crystal; space group; case; method; remark; result
reaction Rh(cod)(Cp)* → Rh(cod)* + (Cp)* on Rh(211); -; cod: 1,5-cyclooctadiene; r2SCAN+rVV10//rev-vdW-DF2; "the same calculation in rev-vdW-DF2 missed its lab check; an adsorbate's ring lies on the surface, and has nearly left its metal; the slab's lower magnetic state isn't used"; reaction barrier measured from the adsorbed reactant 0.31 eV
zincblende AlN with 2.08% of the anion sites occupied by P; -; σ = 0, Al48PN47 supercell; r2SCAN+rVV10; -; "effective coordination number around Al 4.0; mean bond length around Al 1.897 angstrom; effective coordination number around N 4.0; mean bond length around N 1.895 angstrom; effective coordination number around P 4.0; mean bond length around P 2.189 angstrom"
third intermediate in the aqueous cleavage of the Si-O bond of SiF3-OSn(OH)3 (a cluster model of a silicate of Sn) by HF; -; "3 further explicit waters, etchant at 1 mol/L, associative path; at this point: adduct"; ωB97M-V/SMD//B3LYP-D4; -; "WBI(Si–O_leaving) 0.47; IAO partial charge of the central Si 1.99 e; IAO-derived partial atomic charge on the O being displaced -0.84 e"
4H-carborundum; P6_3mc; Nb-for-Si substitution (Nb_Si), global-minimum configuration found for each charge state; HSE; not checked against measurements; "(0/-) acceptor level above the valence band 2.80 eV; linear pressure coefficient of ε(0/-1) − E_VBM 7 meV/GPa; pressure coefficient of the depth of the (0/-1) charge transition level below the conduction band edge -5 meV/GPa"
Si4O5N2 glass; -; reaction Si-N + HBr → Si-Br + H-N of one molecule with one Si-N bond, at one 1.75 Å bond picked for a low transition state, with the attacked Si bonded to 2 O and 2 N, and the leaving N to 3 Si at angles of 115° and 129° to the bond, with the molecule beside it, before it reacts; r2SCAN+rVV10; a learned potential made the glass; "Bader atomic charge Q of the attacked silicon centre 3.17 e; Bader charge on the leaving N atom -2.30 e; Bader charge of the bromine from the molecule -0.20 e; transferred-H Bader charge 0.22 e"
a single Cu adatom at an A step (with a square microfacet) of Zr(0001); -; -; RPBE; "the program warned about an electronic state; the slab's magnetism may be an artefact"; adatom energy at the step bottom relative to the terrace -0.398 eV
second transition state in the aqueous cleavage of the B-N bond of B(NH2)2-NHB(NH2)2 (a cluster model of boron nitride) by F⁻; -; "3 further explicit waters, etchant at 1 mol/L, associative path; at this point: H transfer"; B3LYP-D4/C-PCM; -; "B(central)–N(leaving) bond length 1.585 angstrom; magnitude of the imaginary wavenumber 1043 cm⁻¹"
amorphous In-Zn mixed oxide with a molar In-to-Zn ratio of 5:1; -; "O atom (bonded to 2 In and 1 Zn; 2.68 Å from the defect) at interstitial H (charge -1; as H on metal; nearest metals Zn at 1.7 Å, In at 2.0 Å, Zn at 2.5 Å, Zn at 3.2 Å and In at 3.3 Å)"; r²SCAN; "such values missed their lab check; a learned potential made the glass; usually not the lowest form at this charge"; "¹⁷O NMR quadrupolar coupling parameter C_Q 5.86 MHz; quadrupole asymmetry parameter η 0.35"
elementary step HI* → H* + I* on the (110) surface of NiAl terminated by both Al and Ni, pre-covered with 7.5 I per nm²; -; lateral cell area: 0.94 nm²; rev-vdW-DF2; "this method missed its lab check on clean surfaces' barriers; the barrier may be too high, as the path starts above the reactants' lowest state; the layer rearranges into a higher form than its reference, and a lower one may exist"; "reaction barrier measured from the adsorbed reactant 0.59 eV; saddle-point energy with respect to the gaseous reactant 0.28 eV"
gaseous IrBr2; -; name: iridium dibromide; binary-encounter-Bethe (BEB) theory on G0W0 levels//ωB97X-D3(BJ); not checked against measurements; "maximum of the total ionization cross section σ_ion(E) for electron collisions 14.5 Å²; electron kinetic energy at the ionisation cross-section peak (E_peak) 64 eV"
polar o-ZrO2 co-doped on the cation sublattice with Ca (6.25%) and Nb (12.5%); -; relaxed lattice parameters and positions (zero stress), one Zr26Nb4Ca2O64 SQS, no configurational averaging; GGA-PBEsol; not checked against measurements; "isotropic aggregate bulk modulus, (K_V + K_R)/2 194 GPa; Hill average of the shear modulus, μ_H 93 GPa"
interstitial Ni in amorphous TiO2; -; charge q = +2, E_F − E_VBM = E_g/2, mean of the per-cell minimum-energy sites; DD-PBE0 on r2SCAN geometries; "not checked against measurements; a learned potential made the glass"; insertion energy relative to an isolated Ni atom -5.65 eV
wurtzite GaN; P63mc; Ge on Ga's site next to a vacancy of Ga, net spin 2 μB at charge 0 and 1 μB at charge -1; HISS + one-dimensional multiphonon theory with HSE06 coupling; "from an extrapolated curve; such values missed their lab check badly, and real capture can be far faster"; direct MPE electron capture cross section at 300 K (initial charge 0) 2.4e-23 cm²
oxygen vacancy (V_O) in amorphous InGaZnO4 quenched at 270 K/ps; -; site mean; HSE; "a learned potential made the glass; not checked against measurements; the RPA puts such levels lower in energy; some of its traps are shallow in r2SCAN, and may ionise in a larger cell"; "(2+/0) transition level below the conduction band -0.12 eV; energy separation E_C − E_T for the +2/0 transition, each charge state having made any downhill hop -0.14 eV"
amorphous In-Ga-Zn-O (In:Ga:Zn = 3:1:2); -; O atom (neighbours Ga at 1.82 Å (which has 4 O), Zn at 1.91 Å (4 O), In at 2.13 Å (6 O)), undefected host, quenched structure no. 7, broadening width 1 eV, energies corrected to reproduce the experimental peak in ZnO; r2SCAN with half a core hole; "not checked against measurements; a learned potential made the glass"; "peak absorption cross section at the oxygen K edge (1st peak out of 2) 0.79 Mb; O K-edge XAS peak cross-section (peak 2 of 2) 1.27 Mb"
cubic W (wolfram); Pm-3n; A15 phase, under uniaxial tensile stress along [110]; GGA-PBEsol; "the same calculation in r2SCAN missed its lab check; in r2SCAN an instability sets in before the peak"; ideal tensile strength (ITS, first local maximum in true stress) 35.3 GPa
reaction Ir(hfac)(CO)2* + O* → Ir(CF3C(O)CC(CF3)O)(CO)2* + OH* on Ir(100); -; hfac: hexafluoroacetylacetonate; RPBE//rev-vdW-DF2; this method puts whole depositions too far uphill; reaction energy E_rxn, non-interacting separate adsorbates -0.36 eV
sinoite (disilicon dinitride oxide); -; N–B defect pair (N_O–B_Si), charge +2, C1 symmetry, local vibrational mode: the highest of 2, shared by the defect's B and N; HSE06 at r2SCAN's lattice; "its lab check passed, but had no case like this; the ground state's spin is unsure"; harmonic wavenumber 1544 cm⁻¹
AlSb; F-43m; recoiling Sb atom, bonded to 4 Al, 144-atom cell at 0 K, kicked about 3° off [-1-1-1], 3° from pointing at a bonded neighbour, on a line that passes 0.1 Å from the Al atom 2.7 Å ahead, one trajectory after a recoil of 10.9 eV; r2SCAN molecular dynamics; -; "t(E_pot,max) 175.1 fs; recoil atom displacement at peak potential energy 1.91 angstrom; d_min(Al–Al) reached in the cell 2.68 angstrom; d_min(Al–Sb) reached in the cell 2.10 angstrom; d_min(Sb–Sb) reached in the cell 2.99 angstrom"
pre-reaction complex of the gas-phase protolysis HfF4 + H2O2 → Hf(OOH)F3 + HF; -; multiplicity: singlet; ωB97X-D3(BJ); -; "scissile Hf–F bond distance 1.95 angstrom; Mayer bond order (MBO) of the Hf–F bond cleaved during the reaction 0.83; scissile H–O bond distance 0.98 angstrom; Mayer bond order (MBO) of the H–O bond cleaved during the reaction 0.94; d(Hf–O) for the bond formed by the reaction 2.38 angstrom; Mayer bond order (MBO) of the Hf–O bond created during the reaction 0.29"
amorphous In-Ga-Zn-O (In:Ga:Zn = 3:2:1); -; "O atom (bonded to 1 In and 2 Ga; 3.71 Å from the defect) at interstitial H (charge -1; as H on metal; nearest metals Zn at 1.7 Å, In at 1.8 Å, In at 2.6 Å, In at 3.3 Å and Ga at 3.7 Å)"; HSE06 on r2SCAN geometries; "such values missed their lab check; a learned potential made the glass; usually not the lowest form at this charge"; ¹⁷O NMR quadrupolar coupling parameter C_Q 4.82 MHz
α-cristobalite SiO2(101) with 4.9 single silanols per nm²; -; "reaction Y-O-H* + ZrCl4 → Y-O-ZrCl3* + HCl (next cycle's ligand exchange; following O-H* + YCp3 → O-Y(C5H5)2* + CpH and then O-Y(C5H5)2* + H2O → O-Y(C5H5)(OH)* + CpH and then O-Y(C5H5)(OH)* + H2O → O-Y(OH)2* + CpH; the grafted Y is bonded to three O and one OH of the surface), 1.63 nm² cell"; r2SCAN+rVV10; "this method missed its lab check on barriers; a surface group had already gained or lost an atom, unlike in the equation; the starting fragment isn't quite the equation's"; "transition-state energy above the adsorbed reactants 1.22 eV; transition-state energy relative to the separated reactants -1.33 eV; reverse activation energy relative to the adsorbed products 0.03 eV; largest energy rise from any state to any later state along the reaction coordinate, including product desorption 1.83 eV"
GaP (gallium(III) phosphide); -; Te–Si defect pair (Te_P–Si_Ga), charge +1, spin 1/2, about C3v symmetry, nucleus: P with 4 Ga at 2.36 Å, 5.52 Å from the atom with the most spin, mean of 3 alike; HSE; "this charge is never the stable one; the isotropic part lacks core polarization"; "weakest principal phosphorus-31 hyperfine coupling 40.6 MHz; ³¹P principal hyperfine coupling constant (intermediate in magnitude) 40.8 MHz; strongest principal phosphorus-31 hyperfine coupling 50.5 MHz"
clean Si(100)-p(2×2) (buckled dimers) + 5.1 HCl/nm²; -; recoil ejection of H from the surface, H coordinated to 1 Si of the surface, topmost atom 0.81 Å higher, H kicked straight out along the normal, lateral cell area 1.18 nm², 0 K; r²SCAN; on a coarse k-mesh that may miss the band edges; theoretical pre-kick E_gap of the slab 1.68 eV
hydroxylated (001) face of anatase-phase TiO2 bearing 4.7 terminal OH groups per square nanometer; -; "C atom (in C2H4O; bonded to H, O and C, and to O of the surface) of reacted MeCHO (turned into C2H5O2 (with OH from the slab, on Ti)), coverage 0.78 × 10¹⁴ cm⁻²"; r2SCAN ΔSCF on r2SCAN+rVV10 geometries; "not checked against measurements; the real surface's full reconstruction is left out; other products may be lower"; "core-level C 1s binding-energy shift (relative to C bonded to H, O and C in gaseous MeCHO) -0.93 eV; initial-state part of the C 1s shift (relative to C bonded to H, O and C in gaseous MeCHO) 1.08 eV; final-state (screening) part of the C 1s shift (relative to C bonded to H, O and C in gaseous MeCHO) -2.01 eV"
O-substituted BAs (F-43m, As-site dopant fraction 6.25%, dopant concentration 2.3×10²¹ cm⁻³); -; ordered neutral dopants, lattice constants fixed at pristine r2SCAN values, dopant site symmetry mm2, SOC neglected; r²SCAN; "not checked against measurements; the valence band edge is ill-defined"; "theoretical average minority-spin in-gap impurity band energy relative to the VBM 1.12 eV; theoretical lower edge of the minority-spin impurity band in the gap relative to the VBM 0.77 eV; theoretical top of the minority-spin in-gap impurity band relative to the VBM 1.36 eV; occupancy of the minority-spin in-gap impurity band 0.0 %; O character of the minority-spin in-gap impurity band 5 %; weight of the minority-spin in-gap impurity band on the neighbors of O 43 %"
yttrium-doped HfO2 in the polar Pca2_1 phase, Y on 6.25% of cation sites with compensating V_O on 1.56% of O sites; -; Hf30Y2O63 SQS supercell, one configuration, matched to the polar phase's (001) plane at +1% biaxial strain, own lowest-energy orientation; r²SCAN; not checked against measurements; energy difference from the polar Pca2_1 film, E − E_film(Pca2_1) -5.7 meV per formula unit
β-Si3N4(0001) with 6.0 OH and 6.0 NH per nm²; -; ordered monolayer of the silanetriol C7H10O3Si (O-H* + R-Si(OH)3 → O-Si(OH)2R* + H2O, R = benzyl), 4 molecules per nm², 2 per cell; BEEF-vdW on rev-vdW-DF2 geometries; "this kind of calculation missed its lab check; such changes were mostly too negative; the silanes aren't cross-linked"; work function change upon coating (vacuum level shift, no band bending) -1.16 eV
As2Se3 glass; -; reaction As-Se + HF → As-F + H-Se of one molecule with one As-Se bond, representative scissile bond of 2.41 Å, attacked As center 3-fold coordinated by Se, departing Se 2-fold by As with a bond angle of 94°; PBE0-D3(BJ) on r2SCAN+rVV10 geometries; "not checked against measurements; a learned potential made the glass"; initial-state energy (molecule next to the bond) referenced to the free gas and the bare glass -0.36 eV
a 2-atom Ru cluster on hydroxylated monoclinic HfO2(-111), with 2.3 terminal OH and 2.3 bridging OH per nm²; -; unreacted with the surface; rev-vdW-DF2; "the same calculation in r2SCAN+rVV10 missed its lab check; rests on an intact structure that is metastable against reacting with the surface"; E(heaped or upright) − E(flat-lying) 0.84 eV
amorphous In2O3; -; O atom (bonded to 4 In at 2.12 to 2.23 Å) (the lower in coupling of 2 such), defect-free, quenched sample 7; r²SCAN; "such values missed their lab check; a learned potential made the glass"; "¹⁷O NMR quadrupolar coupling parameter C_Q -1.83 MHz; quadrupole asymmetry parameter η 0.40"
a Si dangling bond (backed by three Si) with N in place of the Si near the interface of SiO2 on Si0.75Ge0.25(001) strained to Si; -; 0.8 Å into the Si0.75Ge0.25 from interface 2; HSE; "one site in one model; shallow levels aren't counted"; thermodynamically stable charge state for all Fermi levels in the Si0.75Ge0.25 gap 0.00 e